Calculations on the (110) surface of Ni2P2O7 (C2/m) (14.9 Å film) with HSE06 (remark: not the ground state) yield an electron affinity (EA) of 3.78 eV.

Calculations on a (110) slab of SrScAgSSe2 (Cmcm, no. 63) (slab thickness = 11.5 Å) with MS1 yield an electron affinity (EA) of 3.14 eV.